DFT results

Zr2MoN3 [P-3m1, trigonal] | r²SCAN | computed bandgap energy: 0.00 eV
NbWS4 [P-6m2, hexagonal], +1.5% (0001) biaxial strain, out-of-plane dimension fixed | PBE+D3(BJ) | computed bandgap energy: 0.00 eV